Simulation summary

With ωB97M-V//ωB97X-D3(BJ), we obtain for gaseous VCl3(NMe2) (name: trichloro(dimethylamido)vanadium) (remark: not checked against measurements; unsure, as CCSD(T) disagrees; spin-contaminated) an IP_vert of 8.83 eV.
With PBE0-D3(BJ)//ωB97X-D3(BJ), we obtain for gaseous GaCl2(NiPr2) (name: dichloro(diisopropylamido)gallium) an IP_vert of 8.24 eV.
With B2GP-PLYP-D3(BJ)//ωB97X-D3(BJ), we obtain for gaseous ZrCl3(dmae) (name: trichloro(2-dimethylaminoethoxo)zirconium) (remark: not checked against measurements) an IP_vert of 10.37 eV, an adiabatic ionization potential with rearrangement of the cation of 8.45 eV, a vertical electron affinity of 0.11 eV, an adiabatic electron affinity (AEA) of 0.69 eV and a vertical detachment energy of the anion of 1.17 eV.
Calculations on gaseous AsMe2(tBu) (name: (tert-butyl)dimethylarsine) with r2SCAN-D4//ωB97X-D3(BJ) (remark: this method's mean absolute error is over its lab check's limit) yield an IP_vert of 8.10 eV.
Calculations on gaseous Ni(allyl)(hfac) (name: (allyl)(hexafluoroacetylacetonato)nickel) with PBE0-D3(BJ)//ωB97X-D3(BJ) (remark: not checked against measurements; the double hybrid and the other functionals disagree) yield an IP_vert of 8.10 eV.
With PBE0-D3(BJ)//ωB97X-D3(BJ), we obtain for gaseous SbCl3(py) (name: trichloro(pyridine)antimony) (remark: not checked against measurements) an IP_vert of 9.16 eV, an adiabatic ionisation energy of 8.47 eV, a vertical electron affinity of 0.40 eV, an AEA (anion consists of loosely bound fragments) of 1.68 eV and an anion VDE (anion is a weakly bound complex of fragments) of 3.73 eV.
With r2SCAN-D4//ωB97X-D3(BJ), we obtain for gaseous BMe2(NC4H8) (name: dimethyl(pyrrolidino)borane) (remark: this method's mean absolute error is over its lab check's limit) an IP_vert of 8.37 eV.
Calculations on gaseous SiCl3(hmds) (name: (bis(trimethylsilyl)amino)trichlorosilane) with B2GP-PLYP-D3(BJ)//ωB97X-D3(BJ) (remark: not checked against measurements) yield an IP_vert of 9.40 eV, an adiabatic ionisation energy of 8.81 eV, an adiabatic electron affinity (AEA) of 0.35 eV and a vertical detachment energy of the anion of 2.62 eV.
Calculations on gaseous Fe(acac)3 (name: tris(acetylacetonato)iron) with PBE0-D3(BJ)//ωB97X-D3(BJ) (remark: not checked against measurements) yield an IP_vert of 7.76 eV, a vertical electron affinity of 1.41 eV and a vertical detachment energy of the anion of 2.22 eV.
With r2SCAN-D4//ωB97X-D3(BJ), we obtain for gaseous ZrH(vinyl)3 (name: hydridotrivinylzirconium) (remark: not checked against measurements) an IP_vert of 8.49 eV, an adiabatic ionization potential with rearrangement of the cation of 5.66 eV, an electron affinity (adiabatic, anion rearranged) of 0.60 eV and an E(neutral) − E(anion) at the rearranged anion geometry of 0.95 eV.
Calculations on gaseous Cr(CO)4(NH3) (name: amminetetracarbonylchromium) with ωB97M-V//ωB97X-D3(BJ) (remark: not checked against measurements; the double hybrid and the other functionals disagree) yield an IP_vert of 7.12 eV.
With CCSD(T)//ωB97X-D3(BJ), we obtain for gaseous WCl2Br3 (name: tribromodichlorotungsten) (remark: not checked against measurements) an IP_vert of 8.42 eV, an adiabatic ionisation energy of 8.35 eV, a vertical electron affinity of 3.21 eV, an adiabatic electron affinity (AEA) of 3.55 eV and a vertical detachment energy of the anion of 3.62 eV.